First-principles data

rev-vdW-DF2 gives H2* + F* → HF* + H* on Rh(111) a H-H distance in the transition state (breaking bond) of 1.00 Å, a H-F distance in the transition state (forming bond) of 1.39 Å, a magnitude of the transition state's imaginary frequency (rigid slab) of 626 cm-1, a net Bader charge on the adsorbate in the transition state of -0.44 e and a zero-point correction to the forward barrier of -0.01 eV.
rev-vdW-DF2 predicts that the reaction H2* → 2 H* on Si-terminated CoSi2(111) precovered with 13.5 Si per nm² (1.12 nm² cell) (remark: the saddle has no imaginary mode on a rigid slab) has a H-H distance in the transition state (breaking bond) of 0.89 Å, a net Bader charge on the adsorbate in the transition state of -0.21 e and a zero-point correction to the forward barrier of -0.01 eV.
rev-vdW-DF2 gives the reaction H2* + Br* → HBr* + H* on Si-terminated hexagonal MoSi2(10-11) (remark: DFT didn't follow the whole path) a H-H distance in the transition state (breaking bond) of 1.08 Å, a H-Br distance in the transition state (forming bond) of 1.70 Å, a magnitude of the transition state's imaginary frequency (rigid slab) of 650 cm-1, a net Bader charge on the adsorbate in the transition state of -0.49 e and a zero-point correction to the forward barrier of -0.05 eV.
rev-vdW-DF2 predicts that dissociation of adsorbed H2 into 2 adsorbed H atoms on Ru(10-11) (remark: it probably has a faster way to split) has a H-H distance in the transition state (breaking bond) of 1.07 Å, a magnitude of the transition state's imaginary frequency (rigid slab) of 612 cm-1, a net Bader charge on the adsorbate in the transition state of -0.12 e and a zero-point correction to the forward barrier of -0.07 eV.
rev-vdW-DF2 predicts that the surface step H2* + Cl* → HCl* + H* over N/Ti-terminated TiN(100) (remark: freeing the products takes more than this barrier; a reactant or product has no intact minimum) has a H-H distance in the transition state (breaking bond) of 3.76 Å, a H-Cl distance in the transition state (forming bond) of 1.30 Å, a magnitude of the transition state's imaginary frequency (rigid slab) of 211 cm-1, a net Bader charge on the adsorbate in the transition state of -0.51 e and a zero-point correction to the forward barrier of -0.03 eV.
rev-vdW-DF2 gives the H2(a) → 2 H(a) step on an Al3Ti(110) slab with Al termination (remark: DFT didn't follow the whole path) a H-H distance in the transition state (breaking bond) of 0.78 Å, a magnitude of the transition state's imaginary frequency (rigid slab) of 420 cm-1, a net Bader charge on the adsorbate in the transition state of -0.11 e and a zero-point correction to the forward barrier of 0.03 eV.
rev-vdW-DF2 predicts that H2* dissociation to 2 H* on Mo(110) pre-covered with 8.9 Cl atoms/nm² (lateral cell area: 1.12 nm²) has a H-H distance in the transition state (breaking bond) of 0.98 Å, a magnitude of the transition state's imaginary frequency (rigid slab) of 420 cm-1, a net Bader charge on the adsorbate in the transition state of -0.23 e and a zero-point correction to the forward barrier of 0.04 eV.
rev-vdW-DF2 predicts that the reaction H2* + Cl* → HCl* + H* on Ni/Si-terminated NiSi(111) has a H-H distance in the transition state (breaking bond) of 0.96 Å, a H-Cl distance in the transition state (forming bond) of 1.62 Å, a magnitude of the transition state's imaginary frequency (rigid slab) of 296 cm-1, a net Bader charge on the adsorbate in the transition state of -0.66 e and a zero-point correction to the forward barrier of 0.03 eV.